DFT results

| formula | space group | system | method | result |
|---|---|---|---|---|
| AlGa3P4(100) surface | P-43m | - | DFT-r2SCAN | surface energy per unit area 1.24 J m⁻² |
| Al6CoGe2(10-10) surface | P-62m | no spin | DFT-r2SCAN | surface energy per unit area 0.77 J m⁻² |
| Bi2O2S3Sr2(20-1) surface | C2/m | - | r²SCAN+rVV10 | ionization potential (IP) 5.28 eV |
| Ag2HgS2Se2Si | C2 | - | DFT-HSE06 | computed energy band gap 1.63 eV |
| K3SbTe3 | P2_13 | - | DFT-HSE06 | computed energy band gap 2.42 eV |
| LiNb3O8 | P2_1/c | temperature: 300 | Boltzmann equation in the hybrid HSE06 | average κL at 300 K (HSE06, BTE) 2.44 W/mK; smallest principal value of the HSE06 BTE lattice thermal conductivity tensor at 300 K 1.97 W/mK; max-to-min anisotropy ratio of the phonon thermal conductivity at 300 K from HSE06 BTE calculations 1.56; avg. phonon linewidth/frequency (300 K, BTE, HSE06) 4.12 %; fractional contribution of the wave-like channel to κph at T = 300 K (BTE, HSE06 force constants) 30.15 % |
| Be2GeP4Sn | I-4 | - | Boltzmann equation in the hybrid HSE06 | fractional contribution of the wave-like channel to κph at T = 300 K (BTE, HSE06 force constants) 0.00 %; max-to-min anisotropy ratio of the phonon thermal conductivity at 300 K from HSE06 BTE calculations 1.16; smallest principal value of the HSE06 BTE lattice thermal conductivity tensor at 300 K 37.72 W/mK; avg. phonon linewidth/frequency (300 K, BTE, HSE06) 0.20 %; orientation-averaged phonon thermal conductivity at 300 K calculated with the HSE06 hybrid functional 41.9 W/mK |
| CaNaO6WY | P2_1 | - | DFT-HSE06 | computed minimum direct energy gap 5.08 eV |
| Ga2SiSe | I-42d | - | G0W0 from r²SCAN (with r²SCAN's spin-orbit coupling added) | computed lowest direct G₀W₀ quasiparticle gap including SOC 1.94 eV; computed energy of the minimum direct gap above Eg in G₀W₀ with SO coupling 0.11 eV |
| S4SiSr2 | P2_1/m | - | G0W0 from r²SCAN (with r²SCAN's spin-orbit coupling added) | computed lowest direct G₀W₀ quasiparticle gap including SOC 5.08 eV; computed energy of the minimum direct gap above Eg in G₀W₀ with SO coupling 0.20 eV |
| Be2CdHgS4 | I-42m | - | r²SCAN+rVV10 | ΔEf -0.78 eV atom⁻¹ |
| KPd3Tl2 | P6/mmm | - | DFT-r2SCAN | bulk modulus 73 GPa |